First-principles data

| Compound | Symmetry | Case | Method | Remark | Result |
|---|---|---|---|---|---|
| In1 N2 Sc1 | P-3m1, #164 | - | PBEsol | - | elastic constant C13 100.2 GPa; elastic constant C33 379.7 GPa; elastic constant C44 108.9 GPa |
| Co2 Pd1 Ru1 Si8 | Pmmm, #47 | P = 16 GPa | r2SCAN | - | theoretical band gap 0.0 eV |
| Al2 As3 Ga2 Sb1 | Amm2, #38 | uniaxial strain ε = +0.75% along [010] | PBEsol | - | energy relative to the unstrained cell 0.419 meV/atom; uniaxial stress, positive in tension 0.736 GPa |
| Ba4 Bi3 Na1 O1 | I4/mcm, #140 | - | PBEsol | - | volume 36 Å³/atom |
| Ga8Se7S | P3m1 | - | PBE+D3(BJ) | - | electron effective mass 0.12 m_e |
| S1 Se1 Zn2 | P3m1, #156 | - | PET-OMAD-S (machine-learned potential) | - | volume 21 Å³/atom |
| Zr2PbO3 | P-6m2 | - | PET-OMat-S (machine-learned potential) | - | volume 15 Å³/atom |
| GaB2N2Sb | Cm | at 4 GPa | rVV10 | - | density of states within about 0.2 eV of the Fermi level 0.320 states/eV per atom |
| Ag2 Bi1 P1 Sr1 | I4mm, #107 | - | PET-OMat-S (machine-learned potential) | without LO-TO splitting | highest zone-center phonon 175 cm-1 |
| Mg3ZnO4 | R-3m | -1% biaxial strain in the (0001) plane | rigid-ion Morse (force field) | - | energy relative to the unstrained cell 2.149 meV/atom; mean in-plane stress, positive in tension -3.725 GPa |
| AuSbBr4 | P2/m | at 1 GPa | HSE06 | - | theoretical band gap 1.4 eV |
| As3 Ga1 In2 | P3m1, #156 | - | r2SCAN | doubtful: it includes the strain energy of another functional's geometry | formation energy -0.4 eV/atom |